When BeZnCd2Se4 [P-42m] is calculated with PBEsol (remark: doubtful: the cell and its end members may not have kept one structure), the energy of mixing from BeZn3Se4 and BeCd3Se4 in the P-43m structure is 10.89 meV/atom.